Calculated properties

When rocksalt boron monophosphide is calculated with r2SCAN, the density is 3.442 g/cm³, the mean distance to the nearest neighbour is 2.160 Å, the lattice constant a is 4.320 Å and the mean distance from the B site to its 6 nearest neighbours is 2.160 Å. In the lab, BP (cubic, F-43m) shows a density of 2.97 g/cm³ (theoretical density).
We ran PBEsol on ordered Hf0.5Ti1.5Ga in No. 164 and found that its density is 7.812 g/cm³, its mean distance to the nearest neighbour is 2.664 Å, its lattice constant a is 4.527 Å, its lattice constant c is 5.527 Å and its mean distance from the Ga site to its 11 nearest neighbours is 2.828 Å.
We ran r2SCAN on TiHfB2 in Amm2 and found that its density is 8.734 g/cm³, its mean distance to the nearest neighbour is 2.140 Å, its lattice constant a is 3.137 Å, its lattice constant b is 3.396 Å, its lattice constant c is 8.853 Å and its mean distance from the Hf site to its 7 nearest neighbours is 2.492 Å.
When PdNi3Si2 in No. 99 is calculated with r2SCAN, the density is 7.841 g/cm³, the mean distance to the nearest neighbour is 2.281 Å, the lattice constant a is 3.474 Å, the lattice constant c is 5.944 Å and the mean distance from the Pd site to its 13 nearest neighbours is 2.730 Å.
We ran r2SCAN on NaNbS3 in No. 148 and found that its density is 3.090 g/cm³, its mean distance to the nearest neighbour is 2.431 Å, its lattice constant a is 6.441 Å, its lattice constant c is 19.03 Å and its mean distance from the S site to its first shell of neighbours is 2.338 Å.
We ran r2SCAN on ordered Sc0.25Al0.75N in No. 156 and found that its density is 3.322 g/cm³, its mean distance to the nearest neighbour is 1.912 Å, its lattice constant a is 3.195 Å, its lattice constant c is 10.28 Å and its mean distance from the Sc site to its 4 nearest neighbours is 2.045 Å.
We ran r2SCAN on Be2Cd2S3Se in No. 156 and found that its density is 4.281 g/cm³, its mean distance to the nearest neighbour is 2.256 Å, its lattice constant a is 3.791 Å, its lattice constant c is 13.03 Å and its mean distance from the Be site to its 4 nearest neighbours is 2.240 Å.
When TiSi (titanium monosilicide) in No. 63 is calculated with r2SCAN, the density is 4.269 g/cm³, the mean distance to the nearest neighbour is 2.465 Å, the lattice constant a is 3.513 Å, the lattice constant b is 9.366 Å, the lattice constant c is 3.591 Å and the mean distance from the Ti site to its 7 nearest neighbours is 2.626 Å. Experimentally, TiSi (Pnma) has a density of 4.21 g/cm³ (X-ray).
When RbTlO2 in R3m is calculated with r2SCAN, the density is 7.871 g/cm³, the mean distance to the nearest neighbour is 2.456 Å, the lattice constant a is 3.465 Å, the lattice constant c is 19.59 Å and the mean distance from the Rb site to its 6 nearest neighbours is 2.874 Å.
When PbHg4Se5 in Imm2 is calculated with HSE06, the density is 7.434 g/cm³, the mean distance to the nearest neighbour is 2.697 Å, the lattice constant a is 4.408 Å, the lattice constant b is 22.80 Å, the lattice constant c is 6.244 Å and the mean distance from the Se site to its 4 nearest neighbours is 2.737 Å.
When Mg3Zn3GeS8 in No. 12 is calculated with r2SCAN, the density is 3.707 g/cm³, the mean distance to the nearest neighbour is 2.489 Å, the lattice constant a is 10.21 Å, the lattice constant b is 10.24 Å, the lattice constant c is 7.204 Å and the β of the conventional cell is 134.6 °.
When NaInSi in No. 129 is calculated with PBEsol, the density is 3.795 g/cm³, the mean distance to the nearest neighbour is 2.870 Å, the lattice constant a is 4.424 Å, the lattice constant c is 7.418 Å and the mean distance from the In site to its 4 nearest neighbours is 2.783 Å.
We ran r2SCAN on post-perovskite magnesium metagermanate in No. 63 and found that its density is 5.294 g/cm³, its mean distance to the nearest neighbour is 1.930 Å, its lattice constant a is 2.810 Å, its lattice constant b is 9.335 Å, its lattice constant c is 6.931 Å and its mean distance from Ge to its 6 nearest neighbours is 1.908 Å. In experiments on MgGeO3 (ilmenite, R-3), the density is 4.97 g/cm³.
We ran HSE06+D3 on ordered Hf0.5Zr0.5Br4 in No. 3 and found that its density is 4.354 g/cm³, its mean distance to the nearest neighbour is 2.533 Å, its lattice constant a is 6.595 Å, its lattice constant b is 8.046 Å, its lattice constant c is 6.865 Å and its β of the conventional cell is 107.9 °.
We ran PBEsol on EuNi3 in No. 166 and found that its density is 8.329 g/cm³, its mean distance to the nearest neighbour is 2.427 Å, its lattice constant a is 4.003 Å, its lattice constant c is 14.14 Å and its mean distance from the Eu site to its 2 nearest neighbours is 2.700 Å.
When Mo2OF8 in No. 12 is calculated with r2SCAN+rVV10, the density is 3.672 g/cm³, the mean distance to the nearest neighbour is 1.872 Å, the lattice constant b is 8.680 Å, the lattice constant c is 6.409 Å and the mean distance from Mo to its 6 nearest neighbours is 1.912 Å.